clean W(110) surface after addition of 1.2 O/nm², recoil ejection of W from the surface, surface-normal outward recoil, Er = 11.45 eV, W with 10 W-W / 1 W-O bonds to the surface, 1.16 Å below the topmost atom, lateral cell 0.85 nm², 0 K, one trajectory / r²SCAN molecular dynamics / greatest force pulling the W back 4.13 eV/Å / rise of the W at the greatest force 0.54 Å / angle of its flight from the normal (as the W comes clear) 17 degrees / kinetic energy of its lateral motion (as the W comes clear) 0.06 eV / kinetic energy of the slab (as the W comes clear) 0.38 eV / largest displacement in the slab (as the W comes clear) 0.30 Å